{"compound": "LiMg2AlTeSe3", "space_group": "R-3m", "method": "r2SCAN+rVV10, for its lowest face", "E_surf [J m⁻²]": 0.15}
{"compound": "beta-gallium monosulfide", "space_group": "P63/mmc", "system": "(0001) facet", "method": "r2SCAN+rVV10", "E_vac − E_CBM (semilocal DFT) [eV]": 4.01, "ionization potential (semilocal DFT) [eV]": 5.85, "lab value": "GaS (P63/mmc): ionisation energy = 6.5 eV"}
{"compound": "Mg3ZnS4", "space_group": "Pmn21", "method": "r²SCAN", "ΔE_f [eV per atom]": -1.48}
{"compound": "Ge6SbSc3Te12", "space_group": "P-1", "method": "r2SCAN+rVV10", "volume [Å3/atom]": 29.0}
{"compound": "Ba22BiS56Th8Tl", "space_group": "Cm", "method": "r2SCAN+rVV10", "remark": "with spin-orbit coupling", "energy above the convex hull of competing phases [meV per atom]": 21}
{"compound": "B3Bi2Br3", "space_group": "I4/mcm", "system": "(310) facet", "method": "r2SCAN+rVV10", "remark": "perhaps lowered by a distortion", "E_surf [J m⁻²]": 0.18}
{"compound": "CeZr6Sn16TcO48", "space_group": "P-31m", "method": "r²SCAN", "remark": "the magnetic order is undecided", "max. atomic moment [Bohr magnetons]": 1.83, "J_s [T]": 0.04, "magnetic energy difference ΔE = E_other − E_FM (lowest-energy other order) [meV per magnetic atom]": 0.0}
{"compound": "BaCu2O4", "space_group": "P4/mbm", "method": "r2SCAN+U", "weighted surface energy of the Wulff shape [J m⁻²]": 0.51, "Wulff area fraction of the main facet family [%]": 78, "flatness of the Wulff construction": 1, "equilibrium crystal shape (ECS) elongation": 2.71, "sphericity (Wulff construction)": 0.77, "energy of formation of a 5 nm nanocrystal [eV per atom]": -1.278}